Simulation summary

1. amorphous SiO2 with 4.1 OH per nm², band of the Si-O stretch of OH bonded to Si (mixed with the motion of the slab's own bonds; the higher in wavenumber of 2 such; 2 modes per cell) at the reacting site after the step O-H* + Hf(NEtMe)4 → O-Hf(NEtMe)3* + HNEtMe, 1.5 nm² cell: r2SCAN+rVV10 (remark: such values missed their lab check in r2SCAN+rVV10; one small patch, and a learned potential made the glass; the product may have lower forms) harmonic wavenumber (intensity-weighted mean) 980 cm-1, harmonic wavenumber with D in place of H 973 cm-1